We ran DFT-LDA on CuBa2Cl4I2 (space group I4/mmm) and found that its average DOS within approximately ±0.2 eV of the Fermi level is 0.245 states/eV per atom and its largest single-site spin moment (m_max) is 0.000 Bohr magnetons.

Experiment gives unstrained CaS (cubic, Fm-3m) a band gap of 4.52 eV (single crystal, indirect, optical absorption). When oldhamite (CaS) ((001) biaxial strain, ε = +0.75%) is calculated with PBE0, the computed bandgap energy is 4.18 eV.